| formula | symmetry | case | theory | calculated smallest direct gap [eV] |
|---|---|---|---|---|
| trigonal Ag₂HfCl₆ | P3̄1m | 2D slab, 2 layers | LDA | 2.459 |